First-principles data

We ran DFT-PBEsol on the (010) surface of Bi3TeSe3 (P21/m) (4.0 Å film) and found that its work function is 4.54 eV. When the (100) surface of Ag2Al (P4/nmm) (5.7 Å film) is calculated with hybrid DFT (HSE06), the work function is 4.38 eV. We ran DFT-PBEsol on the (110) TiRhCuSn surface (F-43m) (4.4 Å thick film) and found that its work function is 4.43 eV. When the (110) MgPd2Zn surface (P4/mmm) (8.3 Å thick film) is calculated with DFT-PBEsol, the work function is 4.20 eV. When the (010) surface of PdAu6In2 (C2/m) (8.2 Å film) is calculated with DFT-PBEsol, the work function is 4.83 eV. When the (110) surface of MnNiN2 (I-42d) (4.5 Å film) is calculated with DFT (r2SCAN), the work function is 4.83 eV. We ran DFT (r2SCAN) on a neutral Sb vacancy (3-fold site) in a sheet of Sb2AsS2 (30-atom cell) (remark: doubtful) and found that its work function is 4.58 eV. We ran DFT-PBEsol on the (001) Co3PtNi2 surface (I4_1/amd) (5.3 Å thick film) and found that its work function is 4.84 eV. We ran r²SCAN+D4 on the (110) La5As4S surface (I4/mmm) (12.1 Å thick film) and found that its work function is 3.03 eV. We ran r²SCAN+SOC on the (11-20) BaSr2Cu surface (R-3m) (6.5 Å thick film) and found that its work function is 2.52 eV. We ran hybrid DFT (HSE06) on the (110) FePtCu2 surface (P4mm) (7.6 Å thick film) and found that its work function is 4.69 eV. When the (110) surface of Sr2Ca (I4/mmm) (11.6 Å film) is calculated with hybrid DFT (HSE06), the work function is 2.59 eV. When the (010) surface of AgCuSnTe3 (P21/m) (8.6 Å film) is calculated with DFT (r2SCAN), the work function is 4.95 eV. We ran HSE12s on the (10-10) Hf6GaBi2 surface (P-62m) (19.7 Å thick film) and found that its work function is 3.79 eV. When a sheet of Pt4SSe4Te3 (Pm) (N = 2 layers) is calculated with DFT (r2SCAN) (remark: doubtful), the work function is 4.48 eV. We ran DFT (r2SCAN) on a (001) film of ZrTiSn (~8 Å thick, indexed on the ordered crystal's axes, outermost Sn replaced by Pb) and found that its work function is 3.32 eV.